First-principles data

formula; space group; case; theory; remark; result
the reaction CHCHCHCHCH* → CHCHCHCCH* + H* on Ni/Si-terminated NiSi(010) (axes b < a < c); -; -; harmonic transition-state theory on rev-vdW-DF2; "this method missed its lab check on barriers; the surface itself rearranges"; "log10 of the forward rate constant in s⁻¹ at 200 °C 2.4; log10 of the forward rate constant in s⁻¹ at 300 °C 4.4; log10 of the forward rate constant in s⁻¹ at 400 °C 5.9"
monoclinic IGZO (InGaZnO₄); P2/m; Sn_Ga–N_O center, Ga and Zn ordered in rows, charge +1, spin 1/2, on the O site with 2 Ga and 2 Zn at a mean 2.03 Å, about C1 symmetry, nucleus: O with 1 Zn at 1.99 Å and 3 In at 2.16 to 2.17 Å, 2.89 Å from the atom with the most spin; hybrid DFT (HSE06); -; "¹⁷O A-tensor eigenvalue of smallest magnitude -4.13 MHz; intermediate-magnitude principal value of the ¹⁷O hyperfine tensor -4.26 MHz; largest-magnitude principal value of the ¹⁷O hyperfine tensor -20.4 MHz; core correction A_1c to the ¹⁷O Fermi-contact hyperfine coupling 4.34 MHz"
silicon nitride wet-etch step in which aqueous HF with acetic acid breaks the Si-N bond of the model cluster Si(NH₂)₂(OH)-NHSiH₃; -; 3 more waters included explicitly, 1 mol dm⁻³ etchant with its components already associated, proceeds associatively; r2SCAN-D4/SMD//B3LYP-D4; "this method missed its lab check; in ωB97M-V/SMD it lies below a neighboring minimum, so is no barrier from that side"; Gibbs free energy of the second transition state (H transfer) relative to the separated reactants at 25 °C -58.7 kJ/mol
amorphous In-Ga-Zn oxide (In:Ga:Zn = 1:3:2); -; "O atom (bonded to 1 In, 2 Ga and 1 Zn; 2.93 Å from the defect) at an O vacancy (charge 0; the missing O was bonded to 1 In, 1 Ga and 1 Zn; nearest metals Ga at 1.4 Å, Zn at 1.6 Å, In at 2.4 Å, Ga at 3.1 Å and In at 3.4 Å)"; HSE06 on r2SCAN geometries; "such values missed their lab check; a learned potential made the glass"; ¹⁷O quadrupolar coupling constant C_Q 3.23 MHz
gaseous CH2OH; -; name: hydroxymethyl radical; ωB97X-D3(BJ); -; "bond length r(C-H) 1.085 angstrom; C-O internuclear distance 1.363 angstrom; bond length r(O-H) 0.962 angstrom"
regular homopolar Si-Si bond near the SiO₂/Si(001) interface; -; 0.2 Å into the amorphous SiO2 from interface 2, total charge +1, reaction: Si-H-Si → Si-Si + H on a nearby anion; DFT (r2SCAN); "one path at one site in one model; the products have a lower arrangement; not checked against measurements"; "reverse barrier 1.11 eV; ΔE = E_final − E_initial 0.48 eV"
gas-phase dissociative electron attachment e⁻ + Rh(C5Me5)(C2H4) → Rh(C2H4) + C5Me5⁻; -; -; B2GP-PLYP-D3(BJ)//ωB97X-D3(BJ); not checked against measurements; minimum energy thermochemically required for the reaction at 0 K 2.36 eV
the gas-phase dissociative ionization e⁻ + RhCl3 → RhCl2⁺ + Cl + 2 e⁻; -; -; r2SCAN-D4//ωB97X-D3(BJ); "not checked against measurements; a ground state's spin is unsure"; minimum energy thermochemically required for the reaction at 0 K 11.99 eV